Simulation summary

transition-state theory on optB88-vdW//r2SCAN+rVV10 predicts that the reaction Si-H* + Si2H6 → Si-SiH2(SiH3)* + H2 on Si₀.₅Ge₀.₅(100)-2×1 surface with one hydrogen atom bonded to each end of every dimer (1.22 nm² cell, gas at 10 Pa) (remark: r2SCAN+rVV10 missed its lab check on sticking probabilities; one random arrangement of the alloy; other bonds change too; with estimated vibrations) has a decadic logarithm of the rate coefficient in s⁻¹ for reaction out of the adsorbed state at 250 °C of -7.0.

r2SCAN+rVV10 gives the reaction [C5H8O2]H* + RuO4 → [C5H8O2]ORuO2(OH)* at a full inhibitor layer of pivalic acid (bound by tBuCOOH + OH* → C5H9O2* + H2O; 2.8 per nm²) on amorphous SiO2 with 4.1 OH per nm² (1.45 nm² cell) (remark: one patch of a glass that a learned potential made; the slab has a lower form) a QTAIM charge of the reacting C atom at the transition state of -0.09 e and a QTAIM charge of the reacting H atom at the transition state of 0.41 e.

DFT (r2SCAN) predicts that an O atom (bonded to 1 Ga and 3 Zn; 2.84 Å from the defect) at an O vacancy holding one H (charge +1; as H on metal; the missing O was bonded to 3 In and 1 Ga; nearest metals In at 2.1 Å, In at 2.2 Å, Ga at 2.3 Å, In at 2.3 Å and Ga at 3.3 Å) in non-crystalline InGaZnO₄ (remark: not checked against measurements; a learned potential made the glass; without the cell's charged background, about 0.2 eV higher per unit of positive charge; with the core hole its sign may differ) has an initial-state chemical shift of the O 1s binding energy from its mean in the defect-free film of 0.33 eV and an O 1s binding energy shift without final-state effects, relative to the same atom in the absence of the defect of -0.13 eV.

a collision-limit estimate on r2SCAN-D4//PBE0-D3(BJ) gives the gas-phase reaction HfI2 → HfI + I (remark: not checked against measurements; spin-orbit coupling is treated only roughly; the program warned about an electronic state) a maximum possible log10 k∞ at 200 °C, k∞ in s⁻¹ of -25.7, a maximum possible log10 k∞ at 300 °C, k∞ in s⁻¹ of -18.3 and a maximum possible log10 k∞ at 400 °C, k∞ in s⁻¹ of -13.1.

r2SCAN+rVV10 predicts that TiI₄ on the 2×1 reconstructed Si(100) surface terminated by one H per dimer atom (coverage 0.85 per nm², intact) (remark: not checked against measurements) has an adsorption energy, defined as E(adsorbate/surface) − E(surface) − E(free adsorbate) of -0.45 eV.

r2SCAN+rVV10 gives a Si dangling bond (backed by three O) near the interface of SiO2 on Si0.75Ge0.25(001) strained to Si (3.6 Å into the amorphous SiO2 from interface 2, total charge 0, reaction: Si-F + H2O → Si-OH + HF) (remark: one path at one site in one model; not checked against measurements) a barrier for the forward reaction of 1.26 eV.

r2SCAN+rVV10 gives MoCl5 adsorbed on a full inhibitor layer of (dimethylamino)trimethylsilane (bound by SiMe3(NMe2) + H* → SiC3H9* + C2H7N; 2.5 per nm²) on a-HfO₂ (6.7 OH/nm²) (1.19 nm² cell) (remark: one patch of a glass that a learned potential made) a shortest adsorbate–surface Cl–O distance (Cl of the adsorbate, O of the surface) of 2.90 Å, a z-position of the precursor Mo relative to the top heavy atom of the undisturbed layer of -0.4 Å and a sum of the Bader net atomic charges over the adsorbed molecule of -0.06 e.

RPBE//rev-vdW-DF2 predicts that the elementary step AlH(CH₃)Cl* → Al(CH₃)Cl* + H* at the Al/Ni-terminated (110) surface of NiAl (remark: this method puts whole depositions too far uphill) has a ΔE_rxn (species adsorbed separately) of -0.10 eV.

PBE0-D3(BJ)//ωB97X-D3(BJ) gives the gas-phase ion-pair formation e⁻ + Sc(SiMe3)Cl2 → ScCl2⁻ + SiMe3⁺ + e⁻ (remark: not checked against measurements) a thermodynamic threshold energy at 0 K of 7.04 eV.

HSE06 on r2SCAN geometries gives an H atom (neighbours Zn at 1.71 Å (which has 3 O), Zn at 1.85 Å (3 O), Zn at 1.96 Å (4 O); nearest O at 2.57 and 2.59 Å; H at 1.96 Å) at an O vacancy holding two H (charge +1; as two H on metals; the missing O was bonded to 4 Zn; nearest metals Zn at 1.8 Å, Zn at 1.9 Å, Zn at 1.9 Å, Zn at 2.1 Å and Ga at 3.5 Å) in a-InGaZnO (In:Ga:Zn = 5:1:6) (remark: a learned potential made the glass; the structure isn't a minimum in HSE06; this form is never the stable one in HSE06) a one-third of the trace of the ¹H hyperfine tensor of 427 MHz, a smallest-magnitude eigenvalue of the ¹H hyperfine matrix of 425 MHz, a ¹H A-tensor principal value (middle by absolute value) of 428 MHz and a principal value of A(¹H) with the largest magnitude of 428 MHz.

LC-ωPBE-D3(BJ)/SMD//B3LYP-D4 gives the aqueous cleavage of the Si-O bond of Si(OH)2F-OSiH3 (a cluster model of SiO2) by water (helped by H2PO4⁻) (3 further explicit waters, etchant at 1 mol/L, associative path) (remark: this method missed its lab check; the change with temperature is unreliable) a log10(k_Eyring/s⁻¹) per bond at 80 °C with 1 mol/L etchant of 4.0 and a log10(k_Eyring/s⁻¹) per bond at 160 °C with 1 mol/L etchant of 3.7.

rev-vdW-DF2 gives the reaction RhCp(CO)2(g) + 1/2 chd(g) → Rh(s) + 1/2 C6H6(g) + CpH(g) + 2 CO(g) (chd: 1,3-cyclohexadiene) (remark: this method missed its lab check, putting depositions too far uphill) an electronic energy of reaction of 1.25 eV, a Gibbs free energy change at 200 °C for gaseous reactants and products each at 1 bar of -0.21 eV, a Gibbs free energy change at 300 °C for gaseous reactants and products each at 1 bar of -0.49 eV and a Gibbs free energy change at 400 °C for gaseous reactants and products each at 1 bar of -0.76 eV.